First-principles data

With r2SCAN+rVV10, we obtain for Cs2TbYS4 (P-3m1) an average volume per atom of 28.7 Å^3/atom.

With r2SCAN+rVV10, we obtain for UP2O6F2 (P-3m1, No. 164) an average volume per atom of 13.7 Å^3/atom.